First-principles data

compound; system; functional; result
aluminium nitride (AlN); Tc(Al), charge -1, spin 5/2, about C3v symmetry, nucleus: Al with 4 N at 1.85 to 1.90 Å, 3.07 Å from the atom with the most spin, mean of 3 alike; DD-PBE0 on HSE06 geometries; "²⁷Al quadrupolar coupling constant -3.85 MHz; local spin population from Voronoi analysis 0.022 electrons"
corundum (aluminum(III) oxide); C(O)–C(O), charge -1, spin 1/2, about C1 symmetry, nucleus: Al with 3 O at 1.79 to 1.84 Å and 2 C at 1.93 to 1.95 Å, 1.95 Å from the atom with the most spin; HSE06; "²⁷Al quadrupolar coupling constant -12.7 MHz; EFG asymmetry parameter η 0.65; local spin population from Voronoi analysis 0.095 electrons; PAW-sphere s spin population of the atom 0.001 electrons; net p-electron spin within the atom's projector augmented-wave sphere 0.034 electrons; atomic d spin population ρ_d (PAW sphere) 0.028 electrons"